Computed values

## Li$_2$BeI$_4$ (I$\bar{4}$2m)
r²SCAN+rVV10 results
bulk modulus: 14 GPa

## KMoO(P$_2$O$_7$) (P2$_1$/c)
hybrid DFT (HSE06) results
theoretical direct gap E$_g$^dir: 3.25 eV

## ordered WTe$_{0.5}$Se$_{1.5}$ (Pm)
r²SCAN+rVV10 results
imaginary part of the dielectric constant due to interband transitions at 0.5 eV: 12
imaginary part of the dielectric constant due to interband transitions at 0.75 eV: 13
imaginary part of the dielectric constant due to interband transitions at 1 eV: 14
imaginary part of the dielectric constant due to interband transitions at 1.25 eV: 11
imaginary part of the dielectric constant due to interband transitions at 1.5 eV: 8.7
imaginary part of the dielectric constant due to interband transitions at 2 eV: 6.6

## Fe$_2$Rh$_2$Pt$_5$ (Fmmm)
DFT (r2SCAN) results
distance between the nearest iron and rhodium atoms: 2.65 Å
distance between the nearest iron and platinum atoms: 2.66 Å
shortest Pt–Pt bond length: 2.68 Å